crystal & symmetry & method & result \\
\hline
FeCo2 intermetallic & I4/mmm & r2SCAN meta-GGA & magnetization μ_0M (r2SCAN) 2.26 T \\
Mn2TlAs2 (manganese thallium arsenide) & I4/mmm & r2SCAN meta-GGA & magnetization μ_0M (r2SCAN) 0.00 T \\
WFe3C (tungsten iron carbide) & P4/mmm & r2SCAN meta-GGA & magnetization μ_0M (r2SCAN) 0.00 T \\
ThFe4Ni8 intermetallic & I4/mmm & r2SCAN meta-GGA & magnetization μ_0M (r2SCAN) 1.08 T; self-consistent anisotropy field B_a at the r2SCAN level 1.8 T; self-consistent r2SCAN energy-product limit 233 kJ/m³; dimensionless magnetic hardness calculated self-consistently with r²SCAN 0.91 \\
FeIr intermetallic & P-6m2 & r2SCAN meta-GGA & magnetization μ_0M (r2SCAN) 0.00 T \\
FeNi7 intermetallic & P-6m2 & r2SCAN meta-GGA & magnetization μ_0M (r2SCAN) 1.11 T; self-consistent anisotropy field B_a at the r2SCAN level 0.4 T; self-consistent r2SCAN energy-product limit 226 kJ/m³; dimensionless magnetic hardness calculated self-consistently with r²SCAN 0.43 \\
Co2IrSb (cobalt iridium antimonide) & I-4m2 & r2SCAN meta-GGA & magnetization μ_0M (r2SCAN) 0.52 T; self-consistent anisotropy field B_a at the r2SCAN level -13.4 T; self-consistent r2SCAN energy-product limit 0 kJ/m³; dimensionless magnetic hardness calculated self-consistently with r²SCAN 0.00 \\
MnPo2 & R-3m & r2SCAN meta-GGA & magnetization μ_0M (r2SCAN) 0.42 T; self-consistent anisotropy field B_a at the r2SCAN level 146.6 T; self-consistent r2SCAN energy-product limit 36 kJ/m³; dimensionless magnetic hardness calculated self-consistently with r²SCAN 13.15 \\